r2SCAN meta-GGA run on hexagonal InAgPd3Sr (P-6m2) finished: plasma energy ħω_p = 4.84 eV, root mean square (RMS) electron velocity on the Fermi surface = 7.50 ×10⁵ m/s, electrical resistivity times electron MFP = 16.9 ×10⁻¹⁶ Ω m², minimum unscreened plasma frequency = 3.56 eV, maximum plasma energy ħω_p = 6.70 eV, resistivity scaling figure of merit ρλ for the best axis = 10.0 ×10⁻¹⁶ Ω m²
r2SCAN meta-GGA run on Zr6O2N (Pnnm) finished: plasma energy ħω_p = 2.49 eV, root mean square (RMS) electron velocity on the Fermi surface = 2.80 ×10⁵ m/s, electrical resistivity times electron MFP = 23.6 ×10⁻¹⁶ Ω m², minimum unscreened plasma frequency = 2.14 eV, maximum plasma energy ħω_p = 3.01 eV, resistivity scaling figure of merit ρλ for the best axis = 17.4 ×10⁻¹⁶ Ω m²
r2SCAN meta-GGA run on tetragonal RhCo4Sc5 (P4/mmm) finished: plasma energy ħω_p = 2.93 eV, root mean square (RMS) electron velocity on the Fermi surface = 4.28 ×10⁵ m/s, electrical resistivity times electron MFP = 26.0 ×10⁻¹⁶ Ω m², minimum unscreened plasma frequency = 2.38 eV, maximum plasma energy ħω_p = 3.17 eV, resistivity scaling figure of merit ρλ for the best axis = 21.6 ×10⁻¹⁶ Ω m²
r2SCAN meta-GGA run on trigonal BiSrBa2O6 (P-31c) finished: plasma energy ħω_p = 0.72 eV, root mean square (RMS) electron velocity on the Fermi surface = 0.79 ×10⁵ m/s, electrical resistivity times electron MFP = 85.6 ×10⁻¹⁶ Ω m², minimum unscreened plasma frequency = 0.58 eV, maximum plasma energy ħω_p = 0.94 eV, resistivity scaling figure of merit ρλ for the best axis = 53.7 ×10⁻¹⁶ Ω m²
r2SCAN meta-GGA run on tetragonal GaZnCo2 (P4/mmm) finished: plasma energy ħω_p = 3.96 eV, root mean square (RMS) electron velocity on the Fermi surface = 3.73 ×10⁵ m/s, electrical resistivity times electron MFP = 12.3 ×10⁻¹⁶ Ω m², minimum unscreened plasma frequency = 3.82 eV, maximum plasma energy ħω_p = 4.03 eV, resistivity scaling figure of merit ρλ for the best axis = 11.9 ×10⁻¹⁶ Ω m²
r2SCAN meta-GGA run on orthorhombic MnYS3 (Pnma) finished: plasma energy ħω_p = 1.17 eV, root mean square (RMS) electron velocity on the Fermi surface = 2.63 ×10⁵ m/s, electrical resistivity times electron MFP = 97.5 ×10⁻¹⁶ Ω m², minimum unscreened plasma frequency = 0.63 eV, maximum plasma energy ħω_p = 1.39 eV, resistivity scaling figure of merit ρλ for the best axis = 71.0 ×10⁻¹⁶ Ω m²
r2SCAN meta-GGA run on hexagonal AlNi3YB (P6/mmm) finished: plasma energy ħω_p = 4.37 eV, root mean square (RMS) electron velocity on the Fermi surface = 3.90 ×10⁵ m/s, electrical resistivity times electron MFP = 10.8 ×10⁻¹⁶ Ω m², minimum unscreened plasma frequency = 4.27 eV, maximum plasma energy ħω_p = 4.58 eV, resistivity scaling figure of merit ρλ for the best axis = 10.3 ×10⁻¹⁶ Ω m²
r2SCAN meta-GGA run on cubic ZnIrSc2 (Fm-3m) finished: plasma energy ħω_p = 4.92 eV, root mean square (RMS) electron velocity on the Fermi surface = 5.64 ×10⁵ m/s, electrical resistivity times electron MFP = 11.7 ×10⁻¹⁶ Ω m²